Calculated properties

N_O + H near the interface of amorphous SiO2 on amorphous InGaZnO4, at a depth of 6.3 Å in amorphous InGaZnO4 from interface 2 by HSE06 (remark: one site in one model; includes a wider rearrangement of the stack; an unsure charge correction; not checked against measurements) => binding energy of H relative to a free H atom (positive if bound), charge state +2 before and after binding 3.77 eV
HfH(CH3O)3 + H2 → HfH2(CH3O)2 + CH3OH (gas-phase protonolysis) by PBE0-D3(BJ)//ωB97X-D3(BJ) (remark: the same calculation in ωB97M-V missed its lab check on activation energies; the saddle lies below the separated products) => H(TS) − H(separated reactants) at 298 K on the singlet (S = 0) surface 122.8 kJ mol⁻¹
HfSiO4 (I41/amd), Al on Si's site next to Ti on Hf's site, charge +2, spin 3/2, about C1 symmetry, nucleus: Ti with 7 O at 1.93 to 2.30 Å, part of the defect, 4.64 Å from the atom with the most spin by PBEsol on HSE06 geometries => net spin within the atom's Voronoi cell -0.032 electrons
wurtzite AlN, vacancy–silicon defect pair (v_Al–Si_Al), charge 0, spin 1, about C1 symmetry, nucleus: N with 3 Al at 1.87 to 1.89 Å, with the most spin by HSE06 => p-orbital spin population in the atom's PAW sphere 0.507 electrons
Zn_3 cluster on uncovered β-Si3N4(0001), lowest-energy structure found, unreacted with the surface by PBEsol (remark: the same calculation in r2SCAN+rVV10 missed its lab check; the surface is metastable, as it has a lower form) => ΔE per atom relative to bulk metal -0.61 eV, Eb = (E_slab + n E_atom − E_cluster/slab)/n 2.19 eV
gallium-doped ZrO2 in the polar Pca2_1 phase, Ga on 6.25% of cation sites with compensating V_O on 1.56% of O sites, epitaxial constraint: polar phase (001), biaxial strain +2%, orientation of lowest energy for this phase, 1 SQS, Zr30Ga2O63 by PBEsol (remark: not checked against measurements) => calculated energy band gap (counting any defect levels) 3.5 eV
elementary step SiH2I2* → SiH2I* + I* on the Si termination of tetragonal MoSi2(112) at 8.1 nm⁻² Cl precoverage, periodic surface cell of 1.24 square nanometres by RPBE//rev-vdW-DF2 (remark: not checked against measurements; the surface itself rearranges; the layer rearranges into a higher form than its reference, and a lower one may exist; the layer rearranges into a lower form than its reference; the layer has a lower arrangement that the search missed; may include a further rebuilding of the surface) => reaction energy for separately adsorbed reactants and products 2.30 eV
2H-MoSe2, iodine at the selenium position by HSE06 (remark: a charge may not be stable; this method missed its lab check) => lowest stable charge state -1 e
Zn at the fcc Cu Σ13(431)[-111] STGB, substitutional (Cu replaced), solute loading 3.07 atoms per nm² by r²SCAN => minimum Zn-Cu distance 2.52 Å, Q_Bader of solute Zn 0.31 e, normal expansion relative to the clean grain boundary 0.06 Å
intermediate in the insertion reaction RhCl(CO)2 + GeH2 → Rh(GeH2Cl)(CO)2 in the gas phase, off-path singlet with both the original and the newly formed bonds by ωB97M-V//ωB97X-D3(BJ) (remark: not checked against measurements) => enthalpy relative to the separated reactants at 298 K -214.6 kJ mol⁻¹
Ge(100)-(2×1), with one H on each dimer atom, reaction Ge-H* + SiH(NMe2)3 → Ge-NMe2* + SiH2(NMe2)2 (ligand's swap with surface hydrogen), 1.28 nm² cell by HSE06-D3(BJ)//r2SCAN+rVV10 (remark: not checked against measurements) => ΔE_ads before reaction (negative if bound) -0.72 eV, reaction energy with both reactants and products at infinite separation 0.56 eV, reaction energy at the most stable site found, from separated reactants to separated products 0.48 eV, reaction energy from separated reactants to adsorbed products, before desorption -0.07 eV, desorption energy E_des (gaseous product) 0.63 eV
ionizing collision of an electron with a free TaCl4(NiPr2) molecule producing TaCl3(NiPr2) + Cl⁺ + 2e by B2GP-PLYP-D3(BJ)//ωB97X-D3(BJ) (remark: not checked against measurements) => thermodynamic threshold (T = 0 K) 16.67 eV
amorphous In-Zn mixed oxide with a molar In-to-Zn ratio of 1:3, Zn atom (bonded to 4 O; 3.68 Å from the defect) at an O vacancy (charge +2; the missing O was bonded to 1 In and 2 Zn; nearest metals Zn at 2.2 Å, In at 2.2 Å, Zn at 2.2 Å, Zn at 2.5 Å and Zn at 2.8 Å) by HSE06 on r2SCAN geometries (remark: such values missed their lab check; a learned potential made the glass) => electric quadrupole interaction constant C_Q(⁶⁷Zn) 20.2 MHz
thallium interstitial in amorphous Al2O3, Fermi energy at midgap by PBEsol on r2SCAN geometries (remark: not checked against measurements; a learned potential made the glass) => most stable charge state 1 e
H-saturated Si(100)-2×1 (two H per dimer, one on each Si), band of the Si-H stretch of SiH bonded to three Si (the 3rd highest in wavenumber of 3 such; one mode per cell) at the reacting site after the step Si-H* + Ir(acac)3 → Si-Ir(acac)2* + Hacac, slab model with a cell area of 1.2 nm² by PBEsol (remark: not checked against measurements; the product may have lower forms) => IIR per cell (E ⊥ surface) 9.3 km/mol
α-quartz SiO2, copper–boron defect pair (Cu_i–B_Si), spin state with total moment 1 μB for defect charge -1 and 0 μB for defect charge -2, metastable form of the defect at charge -2 by HISS (remark: one charge is never the lowest (negative U); this method missed its lab check) => (-/2-) thermodynamic transition level above the valence band edge 7.36 eV, (-/2-) thermodynamic transition level below the conduction band edge 1.61 eV
reactant complex of the gas-phase ligand exchange Cu(acac)2 + Al(C2H5)3 → Cu(C2H5)(acac) + Al(C2H5)2(acac), doublet; acac: acetylacetonate by ωB97X-D3(BJ) => S − ΣS(free reactants) at 298 K, 1 bar -199.1 J/(mol K), overall charge on the first reactant's atoms by Hirshfeld (stockholder) partitioning 0.35 e, sum of atomic spin populations over the first reactant 1.00
Si2H6 + clean bixbyite Y2O3(111) system, not dissociated, surface concentration 0.52E14 cm-2 by r2SCAN+rVV10 (remark: at best metastable, as a reacted form is lower in r2SCAN+rVV10) => shortest adsorbate–surface H–Y distance 2.34 Å, shortest adsorbate–surface Si–O distance 1.69 Å, largest-magnitude change in Si-H bond length on adsorption (signed) 0.184 Å, largest change in d(Si–Si) from the free to the adsorbed molecule 0.048 Å
monoclinic HfO2, osmium at the hafnium position, charge +2, spin 1, about C1 symmetry, nucleus: O with 1 Os at 2.02 Å and 3 Hf at 2.23 to 2.35 Å, 2.02 Å from the atom with the most spin by HSE06 => p-orbital spin population in the atom's PAW sphere 0.055 electrons
heavily sulfur-doped 3C-SiC (F-43m, doping concentration 1.5×10²¹ cm⁻³, 3.12% C-site substitution), neutral dopants in a periodic supercell, undoped r2SCAN lattice parameters, without SOC by TASK on r2SCAN geometries (remark: the same calculation in HSE06 missed its lab check) => optical effective mass of the undoped host in the rigid-band approximation at the same electron concentration 0.385 m_e, unscreened ħω_p (undoped host, rigid bands, same electron concentration) 3.29 eV
orthorhombic Ni2Si (Pnma, No. 62), randomly distributed F_Ni substitutional defects, Ni-site fraction 9%, overall site fraction 6.2/100 by PBEsol (remark: many defects may have changed form on relaxing) => typical spacing from one fluorine atom to the closest other fluorine atom 3.13 Å, typical distance d(F–Si) to the closest Si atom 1.74 Å, typical distance d(F–Ni) to the closest Ni atom 2.27 Å, typical spacing from one silicon atom to the closest other silicon atom 3.07 Å, typical distance d(Si–Ni) to the closest Ni atom 2.26 Å, typical spacing from one nickel atom to the closest other nickel atom 2.51 Å
amorphous In-Ga-Zn-O (In:Ga:Zn = 1:4:1), Ga atom (bonded to 4 O at 1.82 to 1.86 Å) (the lower in coupling of 2 such), non-defective cell, melt-quench realization 7 by HSE06 on r2SCAN geometries (remark: such values missed their lab check; a learned potential made the glass) => ⁷¹Ga NMR quadrupolar coupling parameter C_Q 4.5 MHz
monoclinic (P21/c) ZrO2 with La on 6.25% of the cation sites and compensating vacancies on 1.56% of the O sites, clamped to the polar phase's (001) plane at +2% biaxial strain, in its own lowest orientation, one quasi-random Zr30La2O63 cell by HSE06 on r2SCAN+rVV10 geometries (remark: not checked against measurements) => relative energy (polar Pca2_1 film = 0) -66.8 meV per formula unit
wurtzite CdSe, rhenium at the cadmium position, Δμ_Re = 0 eV, Δμ_Cd = 0 eV, relative to the elemental phases by r2SCAN+rVV10 with HSE06 band edges (remark: not checked against measurements) => formation energy at the VBM for charge state +3 2.20 eV, formation energy at the VBM for charge state +2 2.47 eV, formation energy at the VBM for charge state +1 3.19 eV, formation energy at the VBM for charge state 0 4.62 eV, ΔHf (EF = E_VBM + Eg/2) 3.98 eV
clean (110) surface of InP, etch step CHF3(g) → CHF2 (on 1 P) + F (on 1 In) (CHF3 breaking its C-F bond), in-plane supercell area: 1.47 nm2 by r2SCAN+rVV10 => TS Bader partial charge on the reacting In atom 1.11 e, TS Bader partial charge on the reacting P atom -0.85 e, TS Bader partial charge on the reacting C atom 1.61 e, TS Bader partial charge on the reacting F atom -0.69 e
amorphous InGaZnO4 surface with OH at an areal density of 6.9 nm⁻², surface O atom (bonded to H and Ga, and to Ga of the adsorbate; donating an H bond to O; 1.7 Å below the adsorbate-free surface's top heavy atom) beside the adsorbed product of the step O-Ga(NMe2)2* + H2O → O-Ga(NMe2)(OH)* + HNMe2 (earlier: Ga(NMe2)3 monomer binds at O-H and loses NMe2 as HNMe2), at a coverage of 0.86/nm² by HSE06 ΔSCF on r2SCAN+rVV10 geometries (remark: its lab check passed, but had no case like this; one small patch, and a learned potential made the glass; the surface is metastable, as it has a lower form; the product may have lower forms) => BE(O 1s) relative to E_vac of the surface prior to adsorption (single-line experimental calibration) 536.21 eV, XPS chemical shift of O 1s from the substrate component 1.68 eV
amorphous Ga-Zn mixed oxide with a molar Ga-to-Zn ratio of 2:1, Ga atom (bonded to 4 O; 3.27 Å from the defect) at interstitial H (charge -1; as H on metal; nearest metals Ga at 1.6 Å, Ga at 2.7 Å, Zn at 3.0 Å, Zn at 3.0 Å and Ga at 3.1 Å) by LAK on r2SCAN geometries (remark: such values missed their lab check; a learned potential made the glass; usually not the lowest form at this charge) => ⁷¹Ga NMR quadrupolar coupling parameter C_Q 13.2 MHz
the aqueous cleavage of the Si-O bond of Si(CH3)(OH)2-OSi(OH)3 (a cluster model of a low-k organosilicate) by H3PO4 with H3O⁺, 3 further explicit waters, etchant at 1 mol/L, its parts already together, associative path by LC-ωPBE-D3(BJ)/SMD//B3LYP-D4 (remark: this method missed its lab check) => ΔG‡ at 25 °C (maximum rise in G from the reactants or any prior minimum) 79.0 kJ mol⁻¹, log₁₀(k_TST/s⁻¹) per bond (25 °C, [preassociated etchant] = 1 M) -1.1
α-Al2O3 (R-3c), B on O's site by r2SCAN with HSE06 band edges (remark: an unsure finite-size correction; a charge may not be stable; the host's gap may be too narrow) => (5+/4+) thermodynamic transition level above the valence band edge 2.22 eV, (5+/4+) thermodynamic transition level below the conduction band edge 5.89 eV, (4+/3+) thermodynamic transition level above the valence band edge 2.40 eV, (4+/3+) thermodynamic transition level below the conduction band edge 5.71 eV
amorphous In-Ga-Zn-O (In:Ga:Zn = 3:1:2), O atom (bonded to 3 In and 1 Zn; 2.88 Å from the defect) at an O vacancy holding two H (charge +2; as one H on metal and a hydroxyl; the missing O was bonded to 4 In; nearest metals In at 2.1 Å, In at 2.3 Å, In at 2.3 Å, In at 2.6 Å and Ga at 3.5 Å) by r²SCAN (remark: not checked against measurements; a learned potential made the glass; without the cell's charged background, about 0.2 eV higher per unit of positive charge; with the core hole its sign may differ) => initial-state contribution to the O 1s binding energy shift from the average over O atoms in the defect-free film 0.09 eV, O 1s binding energy shift in the initial-state approximation, relative to the same atom without the defect 0.19 eV
the reaction SiHF2* → SiF2* + H* on Si-terminated HfSi(210) (axes b < c < a) by r2SCAN+rVV10//rev-vdW-DF2 (remark: not checked against measurements) => reaction energy for separately adsorbed reactants and products 0.11 eV
bilayer of GaSe-type GaInS2 (S-Ga-In-S from the bottom) on HfSe2 in AbC AbbA stacking, sites labeled bottom to top, uppercase for anions and lowercase for cations, strained to the same lattice parameter by HSE06 on r2SCAN+rVV10 geometries (remark: not checked against measurements) => calculated energy band gap 1.2 eV